At the ωB97M-V//ωB97X-D3(BJ) level, the product complex of the gas-phase protolysis TaH3Cp2 + N2H4 → TaH3(NH2NH)Cp + CpH (singlet state) (remark: not checked against measurements) shows an enthalpy relative to the separated reactants at 298 K of 65.1 kJ mol⁻¹. According to ωB97M-V//ωB97X-D3(BJ), the reactant complex of the gas-phase protolysis RuF5 + HI → RuF4I + HF (quartet) (remark: not checked against measurements) has an enthalpy relative to the separated reactants at 298 K of -80.2 kJ mol⁻¹. According to ωB97M-V//ωB97X-D3(BJ), an intermediate of the proton-transfer (protolysis) reaction SiBr(NH2)3 + NH3 → Si(NH2)4 + HBr in the gas phase (singlet state, with the old H-N and the new Si-N as its only reacting bonds) (remark: not checked against measurements) has an enthalpy relative to the separated reactants at 298 K of -14.2 kJ mol⁻¹. At the r²SCAN-D4//ωB97X-D3(BJ) level, the MoOF4·(CH3)3CNH2 reactant complex preceding gas-phase protolysis to MoO((CH3)3CNH)F3 + HF (singlet state) (remark: not checked against measurements) shows an enthalpy relative to the separated reactants at 298 K of -101.6 kJ mol⁻¹. According to PBE0-D3(BJ)//ωB97X-D3(BJ), the reactant complex of the gas-phase abstraction Ni(Me-amd)2 + OH → Ni(CH3NC(CH3)NCH2)(Me-amd) + H2O (doublet; Me-amd: N,N'-dimethylacetamidinate) (remark: not checked against measurements) has an enthalpy relative to the separated reactants at 298 K of -156.4 kJ mol⁻¹. At the PW6B95-D3(BJ)//ωB97X-D3(BJ) level, the reactant complex of the gas-phase ligand exchange MoI4 + SiH2Cl2 → MoHI3 + SiHCl2I (triplet) (remark: not checked against measurements) shows an enthalpy relative to the separated reactants at 298 K of -16.3 kJ mol⁻¹. According to r²SCAN-D4//ωB97X-D3(BJ), the precursor complex in the gas-phase ligand metathesis of ZrH3Cl with SiH4 giving ZrH4 and SiH3Cl (singlet state) (remark: not checked against measurements) has an enthalpy relative to the separated reactants at 298 K of -38.8 kJ mol⁻¹. At the PBE0-D3(BJ)//ωB97X-D3(BJ) level, the reactant complex of the gas-phase ligand exchange Co(tmeda)Cl2 + SiH2Cl2 → CoH(tmeda)Cl + SiHCl3 (quartet; tmeda: tetramethylethylenediamine) (remark: not checked against measurements) shows an enthalpy relative to the separated reactants at 298 K of -22.6 kJ mol⁻¹. At the PW6B95-D3(BJ)//ωB97X-D3(BJ) level, the reactant complex of the gas-phase ligand exchange NbCp(CO)4 + AlH3 → NbH(CO)4 + AlH2Cp (singlet state) (remark: not checked against measurements) shows an enthalpy relative to the separated reactants at 298 K of -38.0 kJ mol⁻¹. At the r²SCAN-D4//ωB97X-D3(BJ) level, the reactant complex (RC) for MoO2Br2 + Si(NH2)3 → MoOBr2 + Si(O)(NH2)3 in the gas phase (doublet; second reactant: a molecular model of a K centre, which is a threefold Si with an unpaired electron; surface modeled: silicon nitride) (remark: not checked against measurements) shows an enthalpy relative to the separated reactants at 298 K of -83.0 kJ mol⁻¹. According to PBE0-D3(BJ)//ωB97X-D3(BJ), the entrance-channel complex of the protolysis RhF6(g) + CH3C(O)OH(g) → Rh(CH3C(O)O)F5(g) + HF(g) (total spin 3/2) (remark: not checked against measurements) has an enthalpy relative to the separated reactants at 298 K of -99.1 kJ mol⁻¹. At the r²SCAN-D4//ωB97X-D3(BJ) level, the gas-phase InHF2 + SiH4 ligand-exchange product complex before dissociation into InH2F and SiH3F (singlet state) (remark: not checked against measurements) shows an enthalpy relative to the separated reactants at 298 K of -111.1 kJ mol⁻¹. According to r²SCAN-D4//ωB97X-D3(BJ), the entrance-channel complex of the protolysis RhCl3(g) + HN(CH3)2(g) → Rh(N(CH3)2)Cl2(g) + HCl(g) (singlet state) (remark: not checked against measurements; a ground state's spin is unsure) has an enthalpy relative to the separated reactants at 298 K of -179.6 kJ mol⁻¹. At the PW6B95-D3(BJ)//ωB97X-D3(BJ) level, the reactant complex of the gas-phase ligand exchange TiHCpCl2 + AlH3 → TiH2CpCl + AlH2Cl (singlet state) (remark: not checked against measurements) shows an enthalpy relative to the separated reactants at 298 K of -120.3 kJ mol⁻¹. At the r²SCAN-D4//ωB97X-D3(BJ) level, the precursor complex in the gas-phase ligand metathesis of GeH3Cl with AlH3 giving GeH4 and AlH2Cl (singlet state) (remark: not checked against measurements) shows an enthalpy relative to the separated reactants at 298 K of -44.3 kJ mol⁻¹. According to r²SCAN-D4//ωB97X-D3(BJ), the gas-phase Nb(CH3)3Cl2 + Zn(C2H5)2 ligand-exchange product complex before dissociation into Nb(C2H5)(CH3)2Cl2 and Zn(C2H5)(CH3) (singlet state) (remark: not checked against measurements) has an enthalpy relative to the separated reactants at 298 K of -28.6 kJ mol⁻¹.